{"compound": "In2GeTe(001) surface", "space_group": "#122", "system": "outermost layer half a layer of In, subsurface GeTe", "method": "r2SCAN+rVV10", "outer atoms move out from slab middle (In) [Å]": -1.31}
{"compound": "Ca7Ni4Sn13(131) surface", "space_group": "#83", "system": "outermost layer Ni, subsurface Ni and Sn", "method": "DFT (r2SCAN)", "outer atoms move out from slab middle (Ni) [Å]": -0.57}